First-principles data

monoclinic TaOI₂ in C2/m, O vacancy, chemical potentials set by the host's decomposition products | r2SCAN+rVV10 with HSE06 band edges | formation energy with Fermi level at valence band top (charge +2): 0.30 eV | formation energy with Fermi level at valence band top (charge +1): 1.12 eV
orthorhombic AlScSr₂Se₅ in Cmc2₁, (010)-oriented surface, terminated by a half-occupied layer of Se, with Se beneath | r2SCAN+rVV10 | filled surface states above valence top: 0.89 eV | tensile surface stress averaged over directions: 0.1 N/m
vivianite (Fe₃(PO₄)₂·8H₂O), (221̄)-oriented surface, terminated by 2 H (out of FePOH₂), with H, O₂H (out of O₃H₂), O (out of OH), H (out of OH), OH (out of O₃H₂), FePO (out of FePOH₂) and OH₂ beneath | r2SCAN+U+rVV10 | empty surface states below conduction bottom: 0.21 eV | tensile surface stress averaged over directions: 0.5 N/m
monoclinic V₃RhTe₈ in C2/m | r2SCAN+rVV10 | exfoliation energy: 21.7 meV/Å² | exfoliation energy: 83 meV/atom | layer step in vacuum level: 0.01 eV | layer thickness between outermost nuclei: 3.75 Å | layer spacing in the crystal: 6.75 Å
Ta3SBr7 in Cm, O on Br's site, site 4b at 0.18 0.25 0.27 | HSE | transition level above valence band (+1/0): 0.35 eV | transition level below conduction band (+1/0): 1.24 eV | transition level above valence band (0/-1): 1.31 eV | transition level below conduction band (0/-1): 0.27 eV
BiAl₀.₆₂₅Fe₀.₃₇₅O₃ in R3c, random alloy | HSE | calculated band gap: 3.45 eV
tetragonal Cr₂ThGe₂ in I4/mmm, (001)-oriented surface, terminated by a half-occupied layer of Th, with Ge beneath | r²SCAN | outer atoms move out from slab middle (Th): -0.43 Å
tetragonal Ga₂SiSe in I4̄2d, Si self-interstitial | HSE (remark: further charges may be stable) | transition level above valence band (+2/+1): 0.61 eV | transition level below conduction band (+2/+1): 1.15 eV | transition level above valence band (+1/0): 0.79 eV | transition level below conduction band (+1/0): 0.97 eV | transition level above valence band (0/-2): 1.35 eV | transition level below conduction band (0/-2): 0.41 eV